- LaRhPd (Imma), (011) surface, ending in Rh over La and, on the other side, ending in La over RhPd2: r2SCAN mean surface energy γ 1.34 J/m^2, half the trace of the mean surface stress tensor (tensile positive) 1.9 N/m
- BaGe2 (Pnma), interstitial hydrogen atom: r2SCAN with HSE06 band edges (-/+) charge transition level above the VBM 0.56 eV, (-/+) charge transition level below the CBM 0.43 eV
- beta-Ga2O3, interstitial gold atom: r2SCAN with HSE06 band edges (remark: further charges may be stable) photoluminescence linewidth at room temperature for recombination of a conduction-band electron with the defect in charge state +3 0.83 eV
- Cr2.25Ta0.75B4 (Immm), random alloy: r2SCAN average magnitude of the local Cr spin moment (atomic spheres) 1.54 μB
- (100) Sc4CON2 surface (I4/mmm), Sc4CON2 termination above Sc4CON2: r2SCAN WF 3.3 eV
- β-SrNH, barium-on-strontium substitution: r2SCAN with HSE06 band edges photoluminescence linewidth at room temperature for recombination of a conduction-band electron with the defect in charge state +1 0.48 eV
- NbMg2LaN4 (Pmn21), europium-on-lanthanum substitution, at the allowed chemical potentials that minimize its formation energy: r2SCAN with HSE06 band edges energy of formation for net charge 0 with the electron chemical potential at the VBM 0.44 eV, energy of formation for net charge -1 with the electron chemical potential at the VBM 2.51 eV
- AlTi2N MAX phase, dilute Fe solute: r2SCAN (remark: it replaces Al; with a chemical potential of -0.78 eV for the replaced atom) solution energy E_sol (elemental solute reference) 0.56 eV